Calculated properties

NiPtTe2 [#160] was studied in r2SCAN, where its density equals 9.59 g/cm³, its cohesive energy equals 3.96 eV/atom and its states at Fermi level equals 0.48 per eV per atom. CaThF6 [#187] was studied in PBE0, where its volume equals 13.1 Å³/atom. Within r2SCANh, K2ZnGeO4 [I-4] is found to have a magnetic moment of 0.00 μB/atom. NaRuB2O6 [#4] was studied in r2SCAN, where its largest atomic moment equals 1.23 μB, its magnetisation equals 0.00 T and its lead of parallel spins over the best other order equals -247.8 meV per magnetic atom. Within r2SCAN+rVV10, Li6Co3I14 [#2] is found to have a density of 4.01 g/cm³ and a cohesive energy of 2.72 eV/atom. Within HSE06, NbI2BrCl [#47] is found to have a calculated least direct gap of 0.77 eV. Cs2Ba2BiI3 [#166] was studied in r2SCAN, where its density equals 4.48 g/cm³, its energy above competing phases equals 9 meV/atom and its cohesive energy equals 3.11 eV/atom. In experiments on NaBeAs (Ni2In type, P63/mmc), the density is 3.16 g/cm³ (directly measured density). Within r2SCAN, NaBeAs [#129] is found to have a density of 3.44 g/cm³, an energy above competing phases of 25 meV/atom and a cohesive energy of 3.09 eV/atom. Within PBE, Cr3PtN [Pm-3m] is found to have a volume of 11.6 Å³/atom. Within PBE, UAu2Zn2 [#139] is found to have a largest atomic moment of 2.42 μB, a magnetisation of 0.00 T, a size of the spin polarisation at Fermi level of 0.0 % and a lead of parallel spins over the best other order of -4 meV per magnetic atom. In the lab, Se (amorphous) shows a formation enthalpy of 5 kJ/mol (relative to trigonal Se). Within r2SCAN+D3, trigonal Se [P3121] is found to have a formation energy of 0.00 eV/atom. Within r2SCAN+rVV10, Ni2SbTe3 [#4] is found to have a magnetic moment of 0.00 μB/atom.